DFT results

Mo$_{5}$TaV$_{2}$ [I4/mmm, No. 139] | DFT-LDA | density of states within about 0.2 eV of the Fermi level 0.542 states/eV per atom
Hf$_{2}$Se$_{4}$Te$_{2}$Zr [P3m1, No. 156], at 2 GPa | mBEEF | density of states within about 0.2 eV of the Fermi level 0.174 states/eV per atom
trigonal CTi$_{2}$ [R$\bar{3}$m, No. 166] | r2SCAN meta-GGA | density of states within about 0.2 eV of the Fermi level 0.670 states/eV per atom | mean Fermi velocity 2.974 10⁵ m/s | shear modulus (Hill average) 67.44 GPa | Young's modulus (Hill average) 175.0 GPa | elastic constant C11 328.8 GPa | elastic constant C12 88.37 GPa
Ag$_{3}$Ca$_{2}$La [P4/mmm, No. 123], same cell size and shape as Ca$_{2}$Mg$_{3}$La | WC | density of states within about 0.2 eV of the Fermi level 0.829 states/eV per atom
Pd2CuZn [P4mm] | DFT (PBEsol) | density of states within about 0.2 eV of the Fermi level 0.361 states/eV per atom | mean Fermi velocity 6.879 10⁵ m/s | Drude plasma energy (mean over directions) 6.223 eV | Drude plasma energy (in the basal plane) 6.295 eV | Drude plasma energy (along c) 6.075 eV | resistivity times mean free path, ρλ (mean over directions) 9.875 10⁻¹⁶ Ω m²
Al$_{3}$CdN [Pm$\bar{3}$m, No. 221] | LDA (VWN) (remark: doubtful) | density of states within about 0.2 eV of the Fermi level 0.604 states/eV per atom
As$_{2}$Ga$_{3}$P [I4/mmm, No. 139], same cell size and shape as In$_{3}$PAs$_{2}$ | DFT-LDA | density of states within about 0.2 eV of the Fermi level 0.642 states/eV per atom
ordered InP$_{0.25}$Sb$_{0.75}$ [R3m, No. 160], biaxially strained by -3% in the (0001) plane | optB86b-vdW | density of states within about 0.2 eV of the Fermi level 0.053 states/eV per atom
rutile VO2 [P42/mnm] | mBEEF | density of states within about 0.2 eV of the Fermi level 0.453 states/eV per atom | spin polarisation near the Fermi level 100 % | largest spin moment on one atom 1.191 μB
CRu$_{3}$Sc [Pm$\bar{3}$m, No. 221] | DFT (PBEsol) | density of states within about 0.2 eV of the Fermi level 0.724 states/eV per atom | Drude plasma energy (mean over directions) 4.178 eV | resistivity times mean free path, ρλ (mean over directions) 12.77 10⁻¹⁶ Ω m²
PtCu [Pmmn] | vdW-DF-cx | density of states within about 0.2 eV of the Fermi level 0.872 states/eV per atom | mean Fermi velocity 3.504 10⁵ m/s
C$_{5}$NbSi$_{3}$Ta [P3m1, No. 156], at 1.5 GPa | r2SCAN+SOC (remark: doubtful: the average over energy may be far from the value at the Fermi level itself, and can even change the other way) | density of states within about 0.2 eV of the Fermi level 0.310 states/eV per atom